First-principles data

formula & space group & case & functional & E_ZPL (electron capture, initial charge +2) [eV] & lattice relaxation energy for electron capture by the +2 charge state [eV] & photoluminescence peak energy for radiative recombination of a conduction-band electron with the defect in charge state +2 [eV] & free-to-bound emission linewidth at 300 K (electron capture in charge state +2) [eV] \\
\hline
ordered ZnTe0.5Se0.5 & Cm, No. 8 & native Se interstitial & r2SCAN+rVV10 with HSE06 band edges & 1.76 & 0.62 & 1.15 & 0.42 \\